Within r2SCAN, a Zn atom (bonded to 4 O; 3.99 Å from the defect) at interstitial H (charge +1; as a hydroxyl; nearest metals In at 2.5 Å, In at 2.5 Å, In at 2.6 Å, In at 2.7 Å and In at 3.5 Å) in amorphous In-Zn mixed oxide with a molar In-to-Zn ratio of 1:2 (remark: such values missed their lab check; a learned potential made the glass; includes a lasting rearrangement of the glass) is found to have a quadrupole coupling C_Q of ⁶⁷Zn of 22.3 MHz and a field-gradient asymmetry η of 0.80.
Within LAK on r2SCAN geometries, a Zn atom (bonded to 4 O; 3.77 Å from the defect) at interstitial H (charge -1; as a hydroxyl; nearest metals Zn at 2.3 Å, Zn at 2.3 Å, Ga at 2.4 Å, Zn at 2.4 Å and Zn at 2.6 Å) in amorphous Ga-Zn mixed oxide with a molar Ga-to-Zn ratio of 1:5 (remark: such values missed their lab check; a learned potential made the glass; it may ionize in a larger cell; metals trap two of the electrons, and in HSE06 such forms are almost never as stable as charge +1; the sign means little, as η is near 1) is found to have a quadrupole coupling C_Q of ⁶⁷Zn of -22.3 MHz.